{"formula": "Ba2SrZr2O7", "sg": "I4/mmm, #139", "xc": "HSE06", "calculated minimum direct energy gap [eV]": 4.97}
{"formula": "Pb2InSe2Br", "sg": "P3m1, #156", "xc": "r²SCAN+rVV10", "calculated minimum direct energy gap [eV]": 0.52}
{"formula": "Li3Be2I7", "sg": "C2, #5", "xc": "r²SCAN+rVV10", "calculated minimum direct energy gap [eV]": 4.36}
{"formula": "NaZnSb", "sg": "P4/nmm, #129", "xc": "HSE06", "calculated minimum direct energy gap [eV]": 0.07}